Computed values

At the r2SCAN+rVV10 level, La$_{2}$RhSe [R$\bar{3}$m] shows a V$_{zz}$(La) of -3.76 ×10²¹ V/m², a La quadrupolar asymmetry parameter η$_{Q}$ of 0.00, an absolute value of eQV_zz/h at the lanthanum nucleus of 18.7 MHz, a highest NQR transition frequency for La of 4.02 MHz, a V$_{zz}$(Rh) of -4.07 ×10²¹ V/m² and a Rh quadrupolar asymmetry parameter η$_{Q}$ of 0.00.
According to DFT-r2SCAN, NiRhIn2 intermetallic [No. 123] has a V$_{zz}$(Ni) of 0.45 ×10²¹ V/m², a Ni quadrupolar asymmetry parameter η$_{Q}$ of 0.00, an absolute value of eQV_zz/h at the nickel nucleus of 1.75 MHz, a highest NQR transition frequency for Ni of 0.873 MHz, a V$_{zz}$(Rh) of 0.29 ×10²¹ V/m² and a Rh quadrupolar asymmetry parameter η$_{Q}$ of 0.00.